First-principles data

Si₂Ta (P6₂22, #180), unsupported Ø 0.87 nm nanowire with [0001] axial orientation, made, periodic Ta₉Si₁₈ cell of 27 atoms, current parallel to the wire, at 300 K by RPBE on rescaled r2SCAN geometries (remark: not checked against measurements; partly reconstructed from the ideal cut) -> conductance in the ballistic limit (Fermi energy shifted by -0.2 eV) 1.72 G₀, conductance in the ballistic limit (Fermi energy shifted by -0.1 eV) 1.99 G₀, conductance in the ballistic limit (Fermi energy shifted by +0.1 eV) 1.38 G₀, conductance in the ballistic limit (Fermi energy shifted by +0.2 eV) 1.54 G₀